Compound	Symmetry	Case	Theory	Remark	Result
adsorbate-free Ir(111)	-	N atom (bonded to 2 H and C, and to Ir of the surface) of intact adsorbed MeNH2, adsorbed at an areal density of 0.98/nm²	PBEsol ΔSCF on r2SCAN+rVV10 geometries	not checked against measurements	core-level N 1s binding-energy shift (relative to N bonded to 2 H and C in gaseous MeNH2, after adding the adsorbate-free surface's work function) 0.45 eV
dried amorphous SiO2 substrate with exposed, strained silicon sites and 1.4 × 10¹⁴ free OH groups per cm²	-	N atom (bonded to 2 C and Sn; one of 2 alike) of intact adsorbed Sn(NMe2)4, adsorbed at an areal density of 0.69/nm²	r2SCAN ΔSCF on r2SCAN+rVV10 geometries	not checked against measurements; one small patch, and a learned potential made the glass; the surface is metastable, as it has a lower form	N 1s core-level shift relative to N bonded to 2 C and Sn in gas-phase Sn(NMe2)4 0.95 eV; initial-state contribution to the N 1s core-level shift relative to N bonded to 2 C and Sn in gas-phase Sn(NMe2)4 1.51 eV; final-state (screening) part of the N 1s shift relative to N bonded to 2 C and Sn in gaseous Sn(NMe2)4 -0.56 eV
adsorbate-free Cu(111)	-	N atom (bonded to H, C and Si, and to Cu of the surface) of intact adsorbed SiH2(NHtBu)2, adsorbed at an areal density of 0.67/nm²	r2SCAN ΔSCF on r2SCAN+rVV10 geometries	not checked against measurements	core-level N 1s binding-energy shift (relative to N bonded to H, C and Si in gaseous SiH2(NHtBu)2, after adding the adsorbate-free surface's work function) -0.16 eV; initial-state part of the N 1s shift (relative to N bonded to H, C and Si in gaseous SiH2(NHtBu)2, after adding the adsorbate-free surface's work function) 2.39 eV; final-state (screening) part of the N 1s shift (relative to N bonded to H, C and Si in gaseous SiH2(NHtBu)2, after adding the adsorbate-free surface's work function) -2.55 eV
surface-hydroxylated m-HfO2(001) (7.6 OH_br/nm²)	-	N atom (in C11H24N3Zr; bonded to 2 C and Zr) of reacted ZrCp(NMe2)3 (turned into C11H24N3Zr (with H from the slab, on Hf and O)), adsorbed at an areal density of 0.95/nm²	PBEsol ΔSCF on r2SCAN+rVV10 geometries	not checked against measurements; other products may be lower	nitrogen 1s core-level binding-energy shift relative to gas-phase CpZr(NMe2)3 N bonded to 2 C and Zr, averaged over 3 atoms -0.23 eV
pristine p(2×2)-reconstructed Si(100) with buckled dimers	-	N atom (in C4H10N; bonded to 2 C, and to Si of the surface) of reacted Ta(NtBu)(NEt2)3 (split into C12H29N3Ta (on Si) and C4H10N (on Si)), adsorbed at an areal density of 0.42/nm²	HSE06 ΔSCF on r2SCAN+rVV10 geometries	not checked against measurements; other products may be lower	core-level N 1s binding-energy shift relative to N bonded to 2 C and Ta in gaseous Ta(NtBu)(NEt2)3 -0.18 eV
0.5 ML O(3-fold hollow)/Mo(110)-(2×1)	-	N atom (in C9H17N2Zr; bonded to 2 C and Zr, and to Mo of the surface) of reacted ZrCp(NMe2)3 (split into C9H17N2Zr (on Mo and O) and C2H6N (on Mo)), adsorbed at an areal density of 0.89/nm²	RPBE ΔSCF on r2SCAN+rVV10 geometries	not checked against measurements; other products may be lower	core-level N 1s binding-energy shift (relative to N bonded to 2 C and Zr in gaseous ZrCp(NMe2)3, a mean over 3 such atoms, after adding the adsorbate-free surface's work function) 0.42 eV
Si0.5Ge0.5(100) surface with OH bound to the Si atom and H to the Ge atom of each dimer, on alternating sides of the row	-	N atom (in C11H24N3Zr; bonded to H, 2 C and Zr) of reacted ZrCp(NMe2)3 (turned into C11H24N3Zr (with H from the slab, on O)), adsorbed at an areal density of 0.82/nm²	HSE06 ΔSCF on r2SCAN+rVV10 geometries	not checked against measurements; one random arrangement of the alloy; other products may be lower	nitrogen 1s core-level binding-energy shift relative to gas-phase CpZr(NMe2)3 N bonded to 2 C and Zr, averaged over 3 atoms 1.70 eV
wurtzite gallium nitride	No. 186	F interstitial adjacent to In substituting for Ga, charge -1, atom: N with 3 Ga at 1.87 to 1.99 Å, 1 In at 2.13 Å and 1 F at 2.33 Å, 2.1 Å from the defect	PBEsol ΔSCF on r2SCAN geometries	such values missed their lab check	change in nitrogen 1s binding energy from its perfect-crystal value -0.91 eV
HfO2 on (0001) GaN	-	N atom (bonded to 1 O at 1.48 Å and 3 Ga at 1.95 to 1.99 Å; 0.0 Å from the defect's centre; 0.9 Å into the GaN from the interface at the N face (000-1) of GaN) at an N dangling bond (backed by three Ga) (charge +1; 0.9 Å into the GaN from the interface at the N face (000-1) of GaN) in a stack	HSE06 ΔSCF	atoms' shifts narrowly missed their lab check; one small model of the interface; the defect has rebonded away from its first site	N 1s core-level shift (CLS) referenced to the same atom in the defect-free cell 1.40 eV
Al2O3 on (0001) Al0.25Ga0.75N	-	N atom (bonded to 2 Al at 1.89 to 1.90 Å and 2 Ga at 1.96 to 1.97 Å; 3.2 Å from the defect's centre; 4.1 Å into the Al0.25Ga0.75N from the interface at the Ga face (0001) of Al0.25Ga0.75N) at an N vacancy (charge 0; spin moment 1 μB; 4.0 Å into the Al0.25Ga0.75N from the interface at the Ga face (0001) of Al0.25Ga0.75N) in a stack	HSE06 ΔSCF	atoms' shifts narrowly missed their lab check; one small model of the interface; the glass has partly ordered; the mean of any spin-split line	N 1s core-level shift (CLS) referenced to the same atom in the defect-free cell -0.21 eV
OH-terminated amorphous Ta2O5 (4.7 OH nm⁻²)	-	N atom (in C4H14N2OZr; bonded to 2 C and Zr; accepting an H bond from O) of the adsorbed product of the step O-Zr(NMe2)3* + H2O → O-Zr(NMe2)2(OH)* + HNMe2 (earlier: Zr(NMe2)4 binds at O-H and loses NMe2 as HNMe2), adsorbed at an areal density of 0.79/nm²	PBEsol ΔSCF on r2SCAN+rVV10 geometries	not checked against measurements; one small patch, and a learned potential made the glass; the surface is metastable, as it has a lower form; one NMe2 had taken a further hydrogen beforehand, which the equation doesn't show; the product may have lower forms	N 1s core-electron binding energy shift (ΔCEBE) from N attached to 2 C and one Zr in gaseous Zr(N(CH3)2)4 0.10 eV
bare anatase-phase TiO2 (101) substrate	-	N atom (in C4H12HfN2; bonded to 2 C and Hf) of the adsorbed product of the step Hf(NMe2)3* → Hf(NMe2)2* + NMe2* (earlier: Hf(NMe2)4 dissociates at its bond to NMe2), adsorbed at an areal density of 0.86/nm²	PBEsol ΔSCF on r2SCAN+rVV10 geometries	not checked against measurements; the product may have lower forms	N 1s binding energy minus that of N bonded to 2 C and one Hf in Hf(NMe2)4 gas 0.01 eV
h-BN	P63/mmc	Be on B's site, at the measured lattice, charge -1, atom: N with 2 B at 1.40 Å and 1 Be at 1.55 Å, 1.5 Å from the defect	r2SCAN ΔSCF	such values missed their lab check	change in nitrogen 1s binding energy from its perfect-crystal value -2.51 eV; initial-state component of the nitrogen 1s XPS chemical shift, referenced to the defect-free host -2.52 eV; core-hole screening component of the nitrogen 1s XPS chemical shift vs. the defect-free crystal 0.01 eV
SiO2 on (1-100) GaN	-	N atom (bonded to 3 Ga at 1.85 Å; 0.0 Å from the defect's centre; 0.8 Å into the GaN from the interface) at an N dangling bond (backed by three Ga) (charge -1; 0.8 Å into the GaN from the interface) in a stack	HSE06 ΔSCF	atoms' shifts narrowly missed their lab check; one small model of the interface	ΔBE(N 1s) vs. the interior average of defect-free GaN -1.88 eV
bare MgO(100)	-	N atom (bonded to 2 C and Zr, and to Mg of the surface; N-C 1.46 Å, N-Zr 2.17 Å, N-surface Mg 2.29 Å; one of 2 alike) of intact adsorbed Zr(NMe2)4, coverage 0.71 per nm²	PBEsol ΔSCF on r2SCAN+rVV10 geometries	not checked against measurements	N 1s core-electron binding energy shift (ΔCEBE) from N attached to 2 C and one Zr in gaseous Zr(N(CH3)2)4 -0.53 eV
surface-hydroxylated m-ZrO2(-111) (4.5 OH_br/nm²)	-	N atom (in C12H29N3Ta; bonded to C and Ta, and to Zr of the surface) of the adsorbed product of the step O-H* + Ta(NtBu)(NEt2)3 → O-Ta(NtBu)(NEt2)2* + HNEt2, adsorbed at an areal density of 0.75/nm²	HSE06 ΔSCF on r2SCAN+rVV10 geometries	not checked against measurements; the product may have lower forms	core-level N 1s binding-energy shift (relative to N bonded to C and Ta in gaseous Ta(NtBu)(NEt2)3) -0.60 eV
adsorbate-free Ru(0001)	-	N atom (in C2H6N; bonded to 2 C, and to 2 Ru of the surface) of reacted Ta(NMe2)5 (split into C8H24N4Ta (on Ru) and C2H6N (on Ru)), adsorbed at an areal density of 0.99/nm²	r2SCAN ΔSCF on r2SCAN+rVV10 geometries	not checked against measurements; other products may be lower	core-level N 1s binding-energy shift (relative to N bonded to 2 C and Ta in gaseous Ta(NMe2)5, a mean over 5 such atoms, after adding the adsorbate-free surface's work function) 0.68 eV; initial-state part of the N 1s shift (relative to N bonded to 2 C and Ta in gaseous Ta(NMe2)5, a mean over 5 such atoms, after adding the adsorbate-free surface's work function) 3.11 eV; final-state (screening) part of the N 1s shift (relative to N bonded to 2 C and Ta in gaseous Ta(NMe2)5, a mean over 5 such atoms, after adding the adsorbate-free surface's work function) -2.43 eV
3C-gallium phosphide	-	Si substituting for Ga adjacent to N substituting for P, charge -1, atom: N with 1 Si at 1.72 Å and 2 Ga at 1.95 Å, part of the defect	r2SCAN ΔSCF	such values missed their lab check; one k-point can split like atoms by about 0.3 eV	N 1s binding energy minus that of nitrogen substituting for phosphorus in charge state 0 -1.33 eV; initial-state N 1s binding-energy shift with respect to the N_P defect with charge 0 -1.61 eV; final-state screening term in ΔEB(N 1s) relative to N_P(q = 0) 0.28 eV
SiO2-covered Si3N4	-	N atom (bonded to 2 Si at 1.66 to 1.70 Å and 1 As at 2.04 Å; bonded to the added As; 1.8 Å into the amorphous Si3N4 from the interface) at a Si dangling bond (backed by two N and one O) with As in place of the Si (charge 0; 0.4 Å into the amorphous Si3N4 from the interface) in a stack	r2SCAN ΔSCF on HSE06 geometries	atoms' shifts narrowly missed their lab check; one small model of the interface	N 1s chemical shift from the average binding energy in the bulk-like region of the amorphous Si3N4 in the absence of the defect -0.14 eV
(2×1)-reconstructed Ge(100) surface with one Ge–OH and one Ge–H per dimer, all Ge–OH on the same side of the row	-	N atom (in C11H24HfN3; bonded to H, 2 C and Hf; donating an H bond to O) of reacted HfCp(NMe2)3 (turned into C11H24HfN3 (with H from the slab, on O)), adsorbed at an areal density of 0.78/nm²	r2SCAN ΔSCF on r2SCAN+rVV10 geometries	not checked against measurements; other products may be lower	N 1s CLS referenced to N bonded to 2 C and Hf in free CpHf(NMe2)3, average of 3 like atoms 1.38 eV; initial state contribution to the N 1s XPS shift relative to N bonded to 2 C and Hf in HfCp(NMe2)3 vapour, mean of 3 such atoms 1.92 eV; ΔEFS, final-state part of the N 1s CLS referenced to N bound to 2 C and Hf in gaseous CpHf(NMe2)3, mean of 3 such atoms -0.54 eV
zinc-blende GaAs	F-43m	Cu on Ga's site next to N on As's site, charge -2, atom: N with 3 Ga at 1.99 Å and 1 Cu at 2.10 Å, part of the defect	HSE06 ΔSCF on r2SCAN geometries	such values missed their lab check; one k-point can split like atoms by about 0.3 eV	N 1s binding energy minus that of nitrogen substituting for arsenic in charge state 0 -0.99 eV
adsorbate-free W(110)	-	N atom (bonded to 3 F, and to W of the surface) of intact adsorbed NF3, adsorbed at an areal density of 0.88/nm²	PBEsol ΔSCF on r2SCAN+rVV10 geometries	not checked against measurements; at best metastable, as a reacted form is lower	N 1s BE shift from N with 3 bonded F neighbors in NF3 vapor (WF of the adsorbate-free surface added) -4.43 eV
bare, unpassivated (100) TiN	-	N atom (bonded to 2 C and Si, and to Ti of the surface) of intact adsorbed SiH3(NMe2), adsorbed at an areal density of 0.86/nm²	RPBE ΔSCF on r2SCAN+rVV10 geometries	not checked against measurements; the hole is probably overscreened in this small cell	core-level N 1s binding-energy shift (relative to N bonded to 2 C and Si in gaseous SiH3(NMe2), after adding the adsorbate-free surface's work function) -1.92 eV
(0001)-oriented α-Al2O3 with its surface hydroxylated to 15.3 bridging OH per nm²	-	N atom (in a molecule with no bond to the surface; bonded to 2 C and Si; one of 2 alike) of intact adsorbed SiH2(NEt2)2, adsorbed at an areal density of 0.73/nm²	PBEsol ΔSCF on r2SCAN+rVV10 geometries	not checked against measurements	N 1s CLS vs. N bonded to 2 C and Si in gaseous SiH2[N(C2H5)2]2 -0.90 eV
Si3N4 on polar-face Al0.25Ga0.75N	-	N atom (bonded to 4 Si at 1.75 to 1.99 Å; 2.8 Å from the defect's centre; 4.2 Å into the amorphous Si3N4 from the interface at the N face (000-1) of Al0.25Ga0.75N) at interstitial H (charge +1; 4.7 Å into the amorphous Si3N4 from the interface at the N face (000-1) of Al0.25Ga0.75N) in a stack	HSE06 ΔSCF	atoms' shifts narrowly missed their lab check; one small model of the interface; includes this model's interface dipole	ΔBE(N 1s) vs. the interior average of defect-free Al0.25Ga0.75N 1.96 eV